At the r²SCAN level, Ag diffusing interstitially in m-O2Zr (path: the lowest for long-range travel, charge +2) (remark: a rival form or path lies close; the supercell may bias an open shell's anisotropy; not checked against measurements) shows a migration energy E_m at ΔV/V_0 = +1.5% (hydrostatic) of 2.456 eV, an E_m at +2% biaxial (001) in-plane strain of 2.567 eV, an E_m under [100] uniaxial stress at -1% strain of 2.725 eV and an E_m under [100] uniaxial stress at +1% strain of 2.628 eV.
According to r²SCAN, Ag diffusing interstitially in HfO4Si [I4_1/amd] (path: the lowest for long-range travel along one line, charge 0) (remark: a rival form or path lies close; the supercell may bias an open shell's anisotropy; it may have changed its form; not checked against measurements) has a migration energy E_m at ΔV/V_0 = +1.5% (hydrostatic) of 0.106 eV, an E_m at -2% biaxial (001) in-plane strain of 0.042 eV and a minimum hopping barrier among orientations at ε = +1% under uniaxial stress σ ∥ [100] of 0.146 eV.